* ThGe(100) (Fm-3m) deposited on CuAu$_3$(100) (Pm-3m): r2SCAN+rVV10 separation work 2.65 J m-2, shortest film–substrate distance 2.52 Å, Φ(ThGe) − Φ(CuAu$_3$) -0.999 eV
* Ni(001) deposited on Li$_2$SiO$_3$(100): r2SCAN+rVV10 (remark: this method failed a lab check: a work of adhesion's change between two substrates) ideal work of separation (W$_{sep}$) 0.800 J m-2, work of adhesion W$_{ad}$ (at most 2γ_metal) 0.797 J m-2, contact angle 137 deg
* KLaTe$_2$(0001) (R-3m) deposited on MoTe$_2$(0001) (P6$_3$/mmc): r2SCAN+rVV10 separation work 0.221 J m-2, shortest film–substrate distance 3.45 Å, dipole potential step across the interface -1.44 eV
* Fm-3m Au(100) on Fm-3m TbAs(100): r2SCAN+rVV10 separation work 1.69 J m-2, shortest film–substrate distance 2.65 Å, Φ(Au) − Φ(TbAs) 1.18 eV
* ZrSiO$_4$(100) (I4$_1$/amd) deposited on GaSb(110) (F-43m): r2SCAN+rVV10 separation work 0.779 J m-2, shortest film–substrate distance 2.00 Å, dipole potential step across the interface -0.198 eV
* F-43m CdSe(110) on Fm-3m Mg2Ge(110): r2SCAN+rVV10 separation work 1.39 J m-2, shortest film–substrate distance 2.63 Å, dipole potential step across the interface 0.430 eV
* RuTe$_2$(100) (Pa-3) deposited on Si(110) (Fd-3m), lattice match 2: r2SCAN+rVV10 separation work 1.95 J m-2, shortest film–substrate distance 2.41 Å, dipole potential step across the interface -0.677 eV
* GeS(001) (Pnma) deposited on CuGaS$_2$(110) (I-42d): r2SCAN+rVV10 separation work 0.458 J m-2, shortest film–substrate distance 2.46 Å, dipole potential step across the interface -0.725 eV